Simulation summary

formula & space group & case & method & result \\
\hline
RuNi2Si6 & P-3m1 & - & PBEsol & lattice parameter a 3.845 Å; lattice parameter c 9.557 Å \\
β-LiAl & Fd-3m & (110) face, 20.2 Å thick & r2SCAN+D3(BJ) & electronic density of states near the Fermi level (within about 0.2 eV) 0.155 states/eV per atom \\
MgTiGeO5 & Amm2 & Ag_Mg defect (site 2 of 2), site fraction 1/6 & PBEsol & lattice parameter a 9.970 Å; lattice parameter b 3.659 Å; lattice parameter c 9.856 Å; average distance from the dopant site to its 6 nearest neighbors 2.269 Å; atomic volume change ΔΩ/Ω0 1.668 % \\
ScTaB4 & Pmmm & - & SCAN & electronic density of states near the Fermi level (within about 0.4 eV) 0.108 states/eV per atom \\
NaCl-type YbSe & - & - & r2SCAN & electronic density of states near the Fermi level (within about 0.4 eV) 0.795 states/eV per atom \\
NiSi3P4 & I-42m & In_Si defect (site 2 of 2), site fraction 1/12 & PBEsol & computed occupied-unoccupied gap 0.000 eV \\
TlPbI3 & Cmcm & (110) face, 13.1 Å thick & MACE-MPA-0 (machine-learned potential) & surface formation energy 0.12 J/m² \\
wurtzite AlP & - & (11-20) face, 7.7 Å thick & PBEsol & E_vac − E_VBM 5.87 eV \\